Calculated properties

According to LAK, pyrite-type PtAs₂ has a calculated Eg^dir of 0.96 eV. According to HSE, galena (PbS) [Fm-3m] has a calculated Eg^dir of 0.85 eV. Experimentally, PbS (Fm-3m) has a smallest direct gap of 0.41 eV (rocksalt, 300 K).